## hydroxylated α-cristobalite SiO<sub>2</sub>(101) with 4.9 single silanols per nm², reaction O-Ni(acac)* + H2O + H2O → O-Ni(OH)* + Hacac + H2O (co-reactant's ligand exchange; following O-H* + Ni(acac)2 → O-Ni(acac)* + Hacac; the grafted Ni is bonded to one O and one OH of the surface), surface supercell of 1.63 nm²
HSE06-D3(BJ)//r²SCAN+rVV10 results
remark: not checked against measurements
co-adsorption energy of both molecules before reaction (negative if bound): -1.46 eV
reaction energy (from the separated reactants to the separated products): 1.17 eV
reaction energy (from the separated reactants to the adsorbed products, before desorption): -0.68 eV
desorption energy of both gaseous products: 1.86 eV

## β-Si3N4(0001) with 6.0 OH and 6.0 NH per nm², etch step (*N)2(*NH)Si(OH) + H2O(g) + H2O(g) → (*N)2Si(OH)2···*NH2 + H2O(g) (H2O adding across the Si-N back bond (to *NH), with a second H2O as the proton's relay), 1.50 nm² cell
HSE06-D3(BJ)//r²SCAN+rVV10 results
remark: not checked against measurements; the surface is metastable, as it has a lower form
co-adsorption energy of both molecules before reaction (negative if bound): -1.21 eV
reaction energy (from the separated reactants to the separated products): 1.09 eV
reaction energy (from the separated reactants to the separated products, at the best site found): 1.02 eV
reaction energy (from the separated reactants to the adsorbed products, before desorption): 0.55 eV
desorption energy of the gaseous product: 0.54 eV

## H-terminated Ge(111) (one H per surface Ge atom), etch step (*Ge)SiF3 + HF(g) + H2O(g) → *GeH + H2O(g) + SiF4(g) (HF breaking the last Si-Ge back bond, with H2O as the proton's relay), in-plane cell area of 1.25 nm²
HSE06-D3(BJ)//r²SCAN+rVV10 results
remark: not checked against measurements
co-adsorption energy of both molecules before reaction (negative if bound): -0.75 eV

## fluorinated tetragonal (rutile) GeO<sub>2</sub>(110) with surface densities of 5.6 nm⁻² terminal F and 5.6 nm⁻² bridging F, etch step *GeF2 + *O + HF(g) + HF(g) → *GeF2-F + *O-H + HF(g) (HF splitting its H-F bond over GeF2 and O, with a second HF as the proton's relay), one Ge whose initial neighbour distances are O 1.84, O 1.84, O 1.86, O 1.86, F 1.92, F 1.92 Å, in a 1.07 nm² cell
rev-vdW-DF2//r²SCAN+rVV10 results
remark: not checked against measurements; sensitive to the slab's thickness
co-adsorption energy of both molecules before reaction (negative if bound): -0.64 eV

## H/Si<sub>0.5</sub>Ge<sub>0.5</sub>(100)-(2×1) at a coverage of one H on each dimer atom, etch step (*Ge)(*Si)(*SiH)GeF + HF(g) + H2O(g) → (*Ge)(*SiH)GeF2 + *SiH + H2O(g) (HF breaking the Ge-Si back bond, with H2O as the proton's relay), reacting Ge (pre-reaction bonds Ge–F 1.77, Ge–Si 2.40/2.47, Ge–Ge 2.44 Å), 2.40 Å bond broken, 1.22 nm² slab cell
rev-vdW-DF2//r²SCAN+rVV10 results
remark: not checked against measurements; one random arrangement of the alloy
co-adsorption energy of both molecules before reaction (negative if bound): -1.02 eV
reaction energy (from the separated reactants to the separated products): -0.09 eV
reaction energy (from the separated reactants to the adsorbed products, before desorption): -0.52 eV
desorption energy of the gaseous product: 0.43 eV

## amorphous Si<sub>2</sub>N<sub>2</sub>O with 1.7 × 10¹⁴ NH<sub>2</sub>/cm², 3.4 × 10¹⁴ OH/cm² and 3.4 × 10¹⁴ NH/cm², etch step (*N)(*O)2Si(NH2) + HF(g) + NH3(g) → (*N)(*O)SiF(NH2) + *OH + NH3(g) (HF breaking the Si-O back bond, with NH3 as the proton's relay), at the Si atom initially bonded to two O (1.63, 1.64 Å) and two N (1.71, 1.72 Å), 1.63 Å bond cleaved, 1.18 nm² surface cell
r²SCAN+rVV10 results
remark: not checked against measurements; a proton is already shared or passed in the adsorbed state; one patch of a glass that a learned potential made; one site of one small amorphous model; other bonds change too; the surface is metastable, as it has a lower form
co-adsorption energy of both molecules before reaction (negative if bound): -1.73 eV

## (2×1)-reconstructed Si(100) surface with each dimer atom capped by a single Br, etch step (*Si)2(*SiBr)SiBr + H2O(g) + H2O(g) → (*Si)2(*SiBr)Si(OH) + HBr(g) + H2O(g) (H2O replacing Br, with a second H2O as the proton's relay), in-plane cell area of 1.18 nm²
HSE06-D3(BJ)//r²SCAN+rVV10 results
remark: not checked against measurements
co-adsorption energy of both molecules before reaction (negative if bound): -0.57 eV
reaction energy (from the separated reactants to the separated products): 0.32 eV
reaction energy (from the separated reactants to the adsorbed products, before desorption): -0.45 eV
desorption energy of both gaseous products: 0.77 eV

## hydroxylated rutile SnO2(110), with 4.7 terminal OH and 4.7 bridging OH per nm², etch step *Sn + *OH + HF(g) + HF(g) → *Sn-F + HF(g) + H2O(g) (HF turning OH into H2O, with a second HF as the proton's relay), in-plane cell area of 1.29 nm²
rev-vdW-DF2//r²SCAN+rVV10 results
remark: not checked against measurements; sensitive to the slab's thickness
co-adsorption energy of both molecules before reaction (negative if bound): -1.14 eV
reaction energy (from the separated reactants to the separated products): -0.18 eV
reaction energy (from the separated reactants to the adsorbed products, before desorption): -1.29 eV
desorption energy of both gaseous products: 1.11 eV

## α-Al<sub>2</sub>O<sub>3</sub>(1-102) hydroxylated to 4.1 terminal OH and 4.1 bridging OH per nm², etch step *Al + *OH + HCl(g) + H2O(g) → *Al-Cl + H2O(g) + H2O(g) (HCl turning OH into H2O, with H2O as the proton's relay), in-plane cell area of 1.22 nm²
HSE06-D3(BJ)//r²SCAN+rVV10 results
remark: not checked against measurements
co-adsorption energy of both molecules before reaction (negative if bound): -2.46 eV
reaction energy (from the separated reactants to the separated products, at the best site found): -0.46 eV